Simulation summary

Task: estimate the hybrid DFT (HSE06) result for a S_{Te} center in tetragonal Sc5SbTe4 (No. 87) (1 in every 12 substituted).
Answer: mean density of states in a window of roughly ±0.4 eV centred on E_F 0.444 states/eV per atom

Q: What does DFT (r2SCAN) give for an Al_{Zn} center (next to 4 Pt and 4 Zn) in cubic ZrPtZn2 (No. 216) (1 in every 16 substituted)?
A: The mean density of states in a window of roughly ±0.4 eV centred on E_F is 0.296 states/eV per atom.